- P6222 NbGe2(0001) on Fm-3m Li2O(111): r2SCAN+rVV10 shortest interatomic distance across the interface 1.90 Å, interface dipole barrier 2.36 eV
- film of silver (111) on barium telluride (100): r2SCAN+rVV10 shortest interatomic distance across the interface 3.07 Å, interface dipole barrier 1.42 eV
- P4/mmm FePt(001) on I41/a SrWO4(001): r2SCAN+rVV10 shortest interatomic distance across the interface 1.97 Å, interface dipole barrier 0.936 eV
- film of hafnium carbide (100) on rubidium fluoride (100): r2SCAN+rVV10 shortest interatomic distance across the interface 2.18 Å, interface dipole barrier 2.54 eV
- Fm-3m Al(100) on I4/mcm TlInTe2(211), fit 4: r2SCAN+rVV10 shortest interatomic distance across the interface 2.66 Å, interface dipole barrier -0.156 eV
- Im-3m Fe(110) on I-42d CuInTe2(110): r2SCAN+rVV10 shortest interatomic distance across the interface 2.49 Å, interface dipole barrier 0.446 eV
- film of monoclinic molybdenum dioxide (010) on boron suboxide (0001): r2SCAN+rVV10 shortest interatomic distance across the interface 1.39 Å, interface dipole barrier 1.36 eV
- Pm-3m TmAu(100) on Cmc21 SrBi2Ta2O9(100): r2SCAN+rVV10 shortest interatomic distance across the interface 2.05 Å, interface dipole barrier -1.63 eV
- film of Ti₃InN (100) on cubic germanium telluride (100), lattice match 3: r2SCAN+rVV10 shortest interatomic distance across the interface 2.50 Å, interface dipole barrier -0.554 eV
- film of titanium nitride (100) on thorium disulfide (100): r2SCAN+rVV10 shortest interatomic distance across the interface 2.54 Å, interface dipole barrier -2.25 eV
- film of palladium monogermanide (011) on magnesium orthosilicate (100): r2SCAN+rVV10 shortest interatomic distance across the interface 1.95 Å, interface dipole barrier 1.59 eV
- film of Sb₂Te (0001) on arsenic telluride (001): r2SCAN+rVV10 shortest interatomic distance across the interface 3.06 Å, interface dipole barrier -0.0178 eV